Simulation summary

Task: estimate the DFT (r2SCAN) result for NiCoZrSi2 in I-4m2.
Answer: elastic shear modulus 104 GPa, E 263 GPa, Poisson coefficient 0.26, density ρ 6.49 g cm⁻³, bulk modulus B 180 GPa and A^U 0.11

Task: estimate the DFT (r2SCAN) result for Al9Fe3Y2 in Cmcm.
Answer: average Y Bader charge 1.49 e, average Fe Bader charge -2.49 e and average Al Bader charge 0.50 e